With HSE12, we obtain for Fe substituting for Ru in LaRuSbO6 (P312) (1 in 6) a computed width of the largest electronic gap close to E$_F$ of 1.005 eV, a computed gap between the highest occupied and lowest unoccupied levels of 0.000 eV, a total spin moment per cell of 16 Bohr magnetons and a maximum local spin moment of 4.239 Bohr magnetons.

Calculations on SrTiNiAs$_2$ (I-4m2) with GGA-PBEsol yield a compression modulus of 72 GPa.

Calculations on phosphorus substituting for antimony (PSb) (3-fold site) in BaSb$_3$ (C2/m) (1 in 24) with r²SCAN yield a unit-cell parameter a of 10.91 Å, a b-axis lattice constant of 8.610 Å, a c-axis length of 6.539 Å, a ⟨d⟩ from the doped site to its 3 NNs of 2.574 Å and an atomic volume change ΔΩ/Ω$_0$ of -1.075 %.

With GGA-PBEsol, we obtain for Ta$_2$CoSi$_2$ (C2/m) (remark: without LO-TO splitting) a highest-frequency Γ mode without LO–TO splitting of 502 cm-1.

With MACE-MPA-0 (machine-learned potential), we obtain for sulfur substituting for nitrogen (SN) in Nb$_5$C$_4$N (R-3m) (1 in 4) an energy of substitution of 1.48 eV.

Calculations on V$_2$Se$_3$ (C2/m) with r²SCAN yield an electronic DOS in a window of about ±0.4 eV centered on the Fermi energy of 0.463 states/eV per atom.

Calculations on YPd$_2$Ga(1 1 0) surface (Pnma) (7.6 Å film) with GGA-PBEsol yield a WF of 4.04 eV.

Calculations on β-CdC$_2$O$_4$ with WC yield a computed width of the largest electronic gap close to E$_F$ of 3.449 eV and a computed gap between the highest occupied and lowest unoccupied levels of 3.449 eV.

Calculations on MgPb$_4$Se$_5$(1 0 0) surface (C2/m) (12.2 Å film) with HSE yield a conduction band minimum below the vacuum level of 3.18 eV.

With GGA-PBEsol, we obtain for selenium substituting for tellurium (SeTe) in Sc$_2$SbTe (P4/mmm) (1 in 8) an energy of substitution of -0.92 eV.

With GGA-PBEsol, we obtain for the (100) surface of LaIrAl3 (I4mm) (4.3 Å film) an electronic DOS in a window of about ±0.2 eV centered on the Fermi energy of 0.749 states/eV per atom.

Calculations on YSc$_3$AlN$_5$ (Imm2) with r²SCAN (remark: doubtful) yield an electron effective mass of 0.30 m₀.

With r²SCAN, we obtain for a neutral antimony-on-tellurium antisite (SbTe) in USbTe (P4/nmm) (24-atom cell, from the pure elements) (remark: doubtful: it includes the strain energy of another functional's geometry) a defect formation energy of 1.35 eV.

Calculations on SrLa$_7$(0 1 0) surface (Immm) (11.4 Å film) with r2SCAN+SOC yield a WF of 2.90 eV.

Calculations on SnGe (Cm) with mBEEF (remark: doubtful: it includes the strain energy of another functional's geometry) yield a ΔE$_f$ of 0.08 eV per atom.

With GGA-PBEsol, we obtain for the (10-10) surface of Sn3BiTe4 (R-3m) (5.3 Å film) a WF of 3.93 eV.

With GGA-PBEsol, we obtain for FePt$_5$Zn$_4$(1 1 0) surface (P4/mmm) (6.0 Å film) a surface energy σ of 1.96 J/m².

Calculations on chlorine substituting for oxygen (ClO) (3-fold site) in Na$_2$CoSnO$_4$ (P2/m) (1 in 16) with r²SCAN yield a unit-cell parameter a of 5.594 Å, a b-axis lattice constant of 3.125 Å, a c-axis length of 5.770 Å, a ⟨d⟩ from the doped site to its 3 NNs of 2.424 Å and an atomic volume change ΔΩ/Ω$_0$ of 4.289 %.

With HSE, we obtain for a (010) slab of Pb4 S1 Se1 Te2 (Cm) (11.0 Å thick layer) a computed band gap of 1.04 eV.

Calculations on Cd substituting for Ti (site 2 of 2) in D024 TiPt3 (P63/mmc) (1 in 8) with r²SCAN yield an electronic DOS in a window of about ±0.4 eV centered on the Fermi energy of 0.457 states/eV per atom.

Calculations on TaNi$_2$Al$_3$(1 1 0) surface (P4/mmm) (4.0 Å film) with r²SCAN (remark: doubtful) yield an electronic DOS in a window of about ±0.2 eV centered on the Fermi energy of 0.520 states/eV per atom.

Calculations on AgCu$_4$Al$_2$ (I4/mmm) with r2SCAN+D3(BJ)-ATM yield an electronic DOS in a window of about ±0.2 eV centered on the Fermi energy of 0.241 states/eV per atom.

Calculations on NaAcPo$_2$ (R-3m) with PET-MAD-S 1.6 (machine-learned potential) yield a VRH shear modulus G of 11.99 GPa, an E$_{VRH}$ of 30.34 GPa, an elastic stiffness constant C$_{11}$ of 48.84 GPa, an elastic stiffness constant C$_{12}$ of 16.11 GPa, an elastic stiffness constant C$_{13}$ of 13.76 GPa and an elastic stiffness constant C$_{33}$ of 22.96 GPa.

Calculations on CdHg4SeS4 (P1) with HSE (remark: doubtful: it includes the strain energy of another functional's geometry) yield a mixing enthalpy with respect to I-4 CdHg$_4$Se$_5$ and I-4 CdHg$_4$S$_5$ of 3.053 meV/atom.